Simulation summary

monoclinic Rh2Ni3B2 (C2/m) / r2SCAN / Bader volume averaged over Ni sites: 9.7 Å^3 / Bader volume averaged over Rh sites: 13.8 Å^3 / Bader volume averaged over B sites: 6.7 Å^3
SrPd2Si2 (P4/nmm) / r2SCAN / Bader volume averaged over Sr sites: 17.3 Å^3 / Bader volume averaged over Pd sites: 21.2 Å^3 / Bader volume averaged over Si sites: 16.5 Å^3
triclinic K2Pu3O14Se2 (P-1) / r2SCAN+U / Bader volume averaged over K sites: 20.1 Å^3 / Bader volume averaged over Pu sites: 14.0 Å^3 / Bader volume averaged over Se sites: 18.5 Å^3 / Bader volume averaged over O sites: 16.1 Å^3
tetragonal BiAg5F8 (I-4) / r2SCAN / Bader volume averaged over Ag sites: 17.2 Å^3 / Bader volume averaged over Bi sites: 15.1 Å^3 / Bader volume averaged over F sites: 11.9 Å^3
orthorhombic PtSmGe2 (Immm) / r2SCAN / Bader volume averaged over Sm sites: 18.5 Å^3 / Bader volume averaged over Pt sites: 22.9 Å^3 / Bader volume averaged over Ge sites: 18.9 Å^3
hexagonal In3CoY3Ge2 (P-62m) / r2SCAN / Bader volume averaged over Y sites: 16.6 Å^3 / Bader volume averaged over Co sites: 18.1 Å^3 / Bader volume averaged over In sites: 23.2 Å^3 / Bader volume averaged over Ge sites: 28.0 Å^3
gamma-nickel / r2SCAN / Bader volume averaged over Ni sites: 10.5 Å^3
CeMgCu2 (P63/mmc) / r2SCAN / Bader volume averaged over Ce sites: 22.6 Å^3 / Bader volume averaged over Mg sites: 8.4 Å^3 / Bader volume averaged over Cu sites: 24.0 Å^3
hexagonal Ga6YCa2 (P6/mmm) / r2SCAN / Bader volume averaged over Ca sites: 14.7 Å^3 / Bader volume averaged over Y sites: 17.8 Å^3 / Bader volume averaged over Ga sites: 25.3 Å^3
monoclinic IrTa8Ti2 (C2/m) / r2SCAN / Bader volume averaged over Ti sites: 11.0 Å^3 / Bader volume averaged over Ta sites: 18.1 Å^3 / Bader volume averaged over Ir sites: 23.9 Å^3
orthorhombic AuAg3F8 (C222) / r2SCAN / Bader volume averaged over Ag sites: 18.1 Å^3 / Bader volume averaged over Au sites: 16.2 Å^3 / Bader volume averaged over F sites: 15.2 Å^3
hexagonal Ga3PdCa3Si2 (P-62m) / r2SCAN / Bader volume averaged over Ca sites: 13.4 Å^3 / Bader volume averaged over Pd sites: 24.0 Å^3 / Bader volume averaged over Ga sites: 19.6 Å^3 / Bader volume averaged over Si sites: 27.6 Å^3
monoclinic potassium hydrosulfide (P21/m) / r2SCAN / Bader volume averaged over K sites: 22.3 Å^3 / Bader volume averaged over H sites: 7.5 Å^3 / Bader volume averaged over S sites: 39.5 Å^3
Hf5Ge4 (Pnma) / r2SCAN / Bader volume averaged over Hf sites: 15.3 Å^3 / Bader volume averaged over Ge sites: 22.7 Å^3
trigonal GaBiSe (P3m1) / r2SCAN+rVV10 / Bader volume averaged over Bi sites: 37.5 Å^3 / Bader volume averaged over Ga sites: 16.5 Å^3 / Bader volume averaged over Se sites: 29.8 Å^3
Mg2MoIr5B2 (P4/mbm) / r2SCAN / Bader volume averaged over Mg sites: 5.2 Å^3 / Bader volume averaged over Mo sites: 12.7 Å^3 / Bader volume averaged over Ir sites: 19.6 Å^3 / Bader volume averaged over B sites: 6.3 Å^3